DFT results

Q: What does r2SCAN+rVV10 with HSE06 band edges give for a Nb (110) [Im-3m]/BaZrO3 (100) [Pm-3m] stack (remark: this method failed a lab check: a barrier's change between two metals on one substrate)?
A: The n-type Schottky barrier height is 0.809 eV and the p-type Schottky barrier height is 3.87 eV.

Q: What does r2SCAN+rVV10 with HSE06 band edges give for a Cu (111) [Fm-3m]/BaF2 (111) [Fm-3m] stack (remark: this method failed a lab check: a barrier's change between two metals on one substrate)?
A: The n-type Schottky barrier height is 3.27 eV and the p-type Schottky barrier height is 5.57 eV.

Q: What does r2SCAN+rVV10 with HSE06 band edges give for a Ni3N (0001) [P6_322]/BN (0001) [P6_3/mmc] stack (remark: this method failed a lab check: a barrier's change between two metals on one substrate)?
A: The n-type Schottky barrier height is 3.16 eV and the p-type Schottky barrier height is 2.35 eV.

Q: What does r2SCAN+rVV10 with HSE06 band edges give for a Cu (111) [Fm-3m]/GeS (100) [Pnma] stack (remark: this method failed a lab check: a barrier's change between two metals on one substrate)?
A: The n-type Schottky barrier height is 0.804 eV and the p-type Schottky barrier height is 0.885 eV.